DFT results

monoclinic ZrO2 in #14, Ni_Zr defect, charge +2, spin 1, about C1 symmetry, nucleus: Ni with 6 O at 1.84 to 2.00 Å, part of the defect, 1.92 Å from the atom with the most spin
functional: HSE06
remark: transition-metal guests' couplings missed their lab check; a lower, rearranged state exists; the orbital term is left out, and may be large
axial ⁶¹Ni hyperfine coupling b (A∥ = a + 2b): 0.80 MHz